According to r²SCAN-D4//ωB97X-D3(BJ), the gas-phase ion-pair formation e⁻ + Rh(allyl)(CO)3 → Rh(CO)3⁻ + allyl⁺ + e⁻ (remark: not checked against measurements) has a thermodynamic threshold energy at 0 K of 7.98 eV.
According to ωB97M-V//ωB97X-D3(BJ), the fragmentation of gaseous SiH2(NSi2H6) into SiH2 and NSi2H6⁻ upon electron capture (remark: not checked against measurements) has a thermodynamic threshold energy at 0 K of 0.62 eV.
According to PBE0-D3(BJ)//ωB97X-D3(BJ), the gas-phase dissociative ionization e⁻ + GaCl2(StBu) → GaCl2 + StBu⁺ (rearranged) + 2 e⁻ (remark: not checked against measurements) has a thermodynamic threshold energy at 0 K of 9.58 eV.
At the CCSD(T)//ωB97X-D3(BJ) level, the gas-phase ion-pair formation e⁻ + InMe2(NCO) → InMe2⁺ + NCO⁻ + e⁻ (remark: not checked against measurements) shows a thermodynamic threshold energy at 0 K of 6.51 eV.
According to ωB97M-V//ωB97X-D3(BJ), the gas-phase dissociative electron attachment e⁻ + Zr(SiMe3)Cl3 → ZrCl3⁻ + SiMe3 (remark: not checked against measurements; a ground state's spin is unsure) has a thermodynamic threshold energy at 0 K of 1.01 eV.
According to r²SCAN-D4//ωB97X-D3(BJ), the gas-phase ion-pair formation e⁻ + MoOCl(OMe) → MoO(OMe)⁺ + Cl⁻ + e⁻ (remark: not checked against measurements) has a thermodynamic threshold energy at 0 K of 8.54 eV.
At the r²SCAN-D4//ωB97X-D3(BJ) level, the gas-phase dissociative ionization e⁻ + GeF4(NMe3) → GeF4 + NMe3⁺ + 2 e⁻ (remark: not checked against measurements) shows a thermodynamic threshold energy at 0 K of 8.50 eV.
According to B2GP-PLYP-D3(BJ)//ωB97X-D3(BJ), the W⁺ + I⁻ ion-pair channel in gas-phase electron–WI collisions (remark: not checked against measurements; includes a large, rough spin-orbit shift) has a thermodynamic threshold energy at 0 K of 7.72 eV.
At the r²SCAN-D4//ωB97X-D3(BJ) level, the gas-phase dissociative electron attachment e⁻ + BMe2(OtBu) → BMe2⁻ + OtBu (remark: not checked against measurements) shows a thermodynamic threshold energy at 0 K of 5.57 eV.
At the B2GP-PLYP-D3(BJ)//ωB97X-D3(BJ) level, the gas-phase dissociative ionization e⁻ + BCl3(PMe3) → BCl3⁺ + PMe3 + 2 e⁻ (remark: not checked against measurements) shows a thermodynamic threshold energy at 0 K of 12.73 eV.
At the ωB97M-V//ωB97X-D3(BJ) level, the electron-induced loss of a singly charged chlorine cation from gas-phase MoH2Cl2 leaving neutral MoH2Cl and 2 free electrons (remark: not checked against measurements) shows a thermodynamic threshold energy at 0 K of 16.93 eV.
According to B2GP-PLYP-D3(BJ)//ωB97X-D3(BJ), the Cl⁻ + PCl3⁺ ion-pair channel of gas-phase PCl4 under electron impact (remark: not checked against measurements) has a thermodynamic threshold energy at 0 K of 7.09 eV.
According to PBE0-D3(BJ)//ωB97X-D3(BJ), the gas-phase dissociative ionization e⁻ + GeI3 → GeI2⁺ + I + 2 e⁻ (remark: not checked against measurements) has a thermodynamic threshold energy at 0 K of 10.07 eV.
According to B2GP-PLYP-D3(BJ)//ωB97X-D3(BJ), the gas-phase dissociative electron attachment e⁻ + In(OiPr)3 → In(OiPr)2⁻ + OiPr (remark: not checked against measurements) has a thermodynamic threshold energy at 0 K of 0.55 eV.
At the ωB97M-V//ωB97X-D3(BJ) level, the fragmentation of gaseous GeCl(OH) into GeCl and OH⁻ upon electron capture (remark: not checked against measurements) shows a thermodynamic threshold energy at 0 K of 2.73 eV.
According to ωB97M-V//ωB97X-D3(BJ), the gas-phase dissociative electron attachment e⁻ + SnF4(SMe2) → SnF3(SMe2)⁻ (as loosely held pieces) + F (remark: not checked against measurements) has a thermodynamic threshold energy at 0 K of 0.94 eV.